Q: What does r2SCAN+rVV10 with HSE06 band edges give for the V_{Cd} defect in AgCd2GaSe4 in I-42m (defect formation energy minimized over growth conditions) (remark: further charges may be stable)?
A: The formation energy (E_F = E_g/2) is 1.27 eV.